PET-OMAD-S (machine-learned potential) predicts that Ti₄TaC₅ [I4/m] (on the lattice of Zr4TaC5) has an arithmetic mean of the Voigt and Reuss shear moduli of 100.8 GPa, a modulus of elasticity (Hill average) of 235.7 GPa, a second-order elastic constant C11 of 234.9 GPa, a second-order elastic constant C12 of 49.99 GPa, a second-order elastic constant C13 of 68.05 GPa and a second-order elastic constant C33 of 227.4 GPa.
PET-MAD-S 1.6 (machine-learned potential) gives Y4Sn5Ge [C2/m] an arithmetic mean of the Voigt and Reuss shear moduli of 37.40 GPa, a modulus of elasticity (Hill average) of 93.36 GPa, a Poisson's ratio (Voigt–Reuss–Hill average) of 0.248, a longitudinal wave velocity of the polycrystalline aggregate of 4.171 km/s, a polycrystalline transverse sound velocity of 2.414 km/s and an elastic Debye temperature θD of 267.8 K.
PET-MAD-S 1.6 (machine-learned potential) gives Rb₃PoF [Pm3̄m] an arithmetic mean of the Voigt and Reuss shear moduli of 11.36 GPa, a modulus of elasticity (Hill average) of 28.48 GPa, a second-order elastic constant C11 of 38.80 GPa, a second-order elastic constant C12 of 9.40 GPa, a second-order elastic constant C44 of 9.56 GPa and a Poisson's ratio (Voigt–Reuss–Hill average) of 0.253.
DFT-PBEsol predicts that BeHg4Se5 [I-4] has an arithmetic mean of the Voigt and Reuss shear moduli of 18.57 GPa, a modulus of elasticity (Hill average) of 50.13 GPa, a second-order elastic constant C11 of 74.64 GPa, a second-order elastic constant C12 of 42.14 GPa, a second-order elastic constant C13 of 48.57 GPa and a second-order elastic constant C33 of 71.69 GPa.
EAM (force field) predicts that Ti₄WCu₃ [P4/mmm] has an arithmetic mean of the Voigt and Reuss shear moduli of 52.25 GPa, a modulus of elasticity (Hill average) of 138.7 GPa, a second-order elastic constant C11 of 171.9 GPa, a second-order elastic constant C12 of 117.9 GPa, a second-order elastic constant C13 of 117.9 GPa and a second-order elastic constant C33 of 156.7 GPa.
PET-MAD-S 1.6 (machine-learned potential) predicts that Cd4SSe2Te [I-42m] has an arithmetic mean of the Voigt and Reuss shear moduli of 14.53 GPa, a modulus of elasticity (Hill average) of 39.53 GPa, a second-order elastic constant C11 of 58.18 GPa, a second-order elastic constant C12 of 41.55 GPa, a second-order elastic constant C13 of 41.70 GPa and a second-order elastic constant C33 of 58.30 GPa.
MACE-MPA-0 (machine-learned potential) predicts that Y₄PdAu₂Zn [R3̄m] has an arithmetic mean of the Voigt and Reuss shear moduli of 31.55 GPa, a modulus of elasticity (Hill average) of 82.95 GPa, a second-order elastic constant C11 of 116.3 GPa, a second-order elastic constant C12 of 55.00 GPa, a second-order elastic constant C13 of 51.46 GPa and a second-order elastic constant C33 of 122.1 GPa.
MACE-MPA-0 (machine-learned potential) predicts that CdCuGe₂P₃As [P1] has an arithmetic mean of the Voigt and Reuss shear moduli of 25.63 GPa, a modulus of elasticity (Hill average) of 67.86 GPa, a Poisson's ratio (Voigt–Reuss–Hill average) of 0.324, a longitudinal wave velocity of the polycrystalline aggregate of 4.592 km/s, a polycrystalline transverse sound velocity of 2.344 km/s and an elastic Debye temperature θD of 280.1 K.
EAM (force field) predicts that Al2Pt3Cu2 [R3m] (remark: doubtful: it relaxed to a cell whose proportions differ from the given one's by over 8%) has an arithmetic mean of the Voigt and Reuss shear moduli of 44.96 GPa, a modulus of elasticity (Hill average) of 122.9 GPa, a second-order elastic constant C11 of 252.0 GPa, a second-order elastic constant C12 of 140.4 GPa, a second-order elastic constant C13 of 112.3 GPa and a second-order elastic constant C33 of 184.0 GPa.
PET-OMat-S (machine-learned potential) gives Rh₅AgP [P4/mmm] an arithmetic mean of the Voigt and Reuss shear moduli of 78.03 GPa, a modulus of elasticity (Hill average) of 206.9 GPa, a second-order elastic constant C11 of 289.0 GPa, a second-order elastic constant C12 of 157.1 GPa, a second-order elastic constant C13 of 146.4 GPa and a second-order elastic constant C33 of 303.9 GPa.
SG4 predicts that Hf2OsIn [P4/mmm] has an arithmetic mean of the Voigt and Reuss shear moduli of 58.12 GPa, a modulus of elasticity (Hill average) of 152.8 GPa, a second-order elastic constant C11 of 279.3 GPa, a second-order elastic constant C12 of 82.55 GPa, a second-order elastic constant C13 of 100.1 GPa and a second-order elastic constant C33 of 153.0 GPa.
EAM (force field) predicts that FeCo₂Pt₅Ni₂ [P2/m] has an arithmetic mean of the Voigt and Reuss shear moduli of 58.86 GPa, a modulus of elasticity (Hill average) of 162.2 GPa, a Poisson's ratio (Voigt–Reuss–Hill average) of 0.378, a longitudinal wave velocity of the polycrystalline aggregate of 4.261 km/s, a polycrystalline transverse sound velocity of 1.890 km/s and an elastic Debye temperature θD of 271.7 K.